Formula & Space group & Functional & Result \\
\hline
B2 Pd1 Rh2 & #9 & r²SCAN & closest B–B contact distance 1.99 Å; distance between the nearest rhodium and boron atoms 2.08 Å; distance between the nearest palladium and boron atoms 2.16 Å \\
La3SbAsO & P21/m & r2SCAN+rVV10 & distance between the nearest lanthanum and oxygen atoms 2.34 Å; distance between the nearest lanthanum and arsenic atoms 3.01 Å; distance between the nearest lanthanum and antimony atoms 3.26 Å \\
Mg3Ag2Ga2 & Immm & r²SCAN & closest Ga–Ga contact distance 2.52 Å; distance between the nearest silver and gallium atoms 2.62 Å; distance between the nearest magnesium and silver atoms 2.85 Å; distance between the nearest magnesium and gallium atoms 2.91 Å \\
Cr1 F6 Mo1 Tl1 & #15 & r2SCAN+U & distance between the nearest chromium and fluorine atoms 2.01 Å; distance between the nearest molybdenum and fluorine atoms 2.03 Å; distance between the nearest thallium and fluorine atoms 2.72 Å \\